{"formula": "Cr2AgS4", "sg": "I4_1/amd", "case": "zinc replacing silver (Zn_{Ag}), on 1 of 4 sublattice sites", "xc": "HSE06 hybrid DFT", "remark": "doubtful: it includes the strain energy of another functional's geometry", "substitution energy [eV]": -2.22}
{"formula": "β-Na2ThF6", "case": "chlorine replacing fluorine (Cl_{F}) (3-fold site), on 1 of 18 sublattice sites", "xc": "HSE06 hybrid DFT", "substitution energy [eV]": 2.38}
{"formula": "Ga4Al4P7As", "sg": "Cm", "case": "carbon replacing phosphorus (C_{P}) (site 6 of 7), on 1 of 21 sublattice sites", "xc": "HSE06 hybrid DFT", "substitution energy [eV]": 2.98}
{"formula": "BeAg2GeSe4", "sg": "I-4", "case": "bromine replacing selenium (Br_{Se}), on 1 of 16 sublattice sites", "xc": "r2SCAN+D3(BJ)-ATM", "remark": "doubtful: it includes the strain energy of another functional's geometry", "substitution energy [eV]": 0.34}
{"formula": "Cd4S3Se", "sg": "Pmn2_1", "case": "aluminum replacing cadmium (Al_{Cd}) (site 1 of 3), on 1 of 16 sublattice sites", "xc": "GGA-PBEsol", "substitution energy [eV]": -0.06}
{"formula": "La4SiAs2Se", "sg": "P2/m", "case": "Bi substituting for Si, 1 in 4", "xc": "r2SCAN+SOC", "remark": "doubtful: it includes the strain energy of another functional's geometry", "substitution energy [eV]": -1.15}
{"formula": "In3Ga2As2Sb3", "sg": "C2", "case": "nitrogen replacing arsenic (N_{As}) (next to 4 In), on 1 of 6 sublattice sites", "xc": "GGA-PBEsol", "substitution energy [eV]": 1.38}
{"formula": "Be2HgZnTe4", "sg": "P3m1", "case": "bismuth replacing tellurium (Bi_{Te}) (next to 1 Be and 3 Zn), on 1 of 16 sublattice sites", "xc": "GGA-PBEsol", "substitution energy [eV]": 1.62}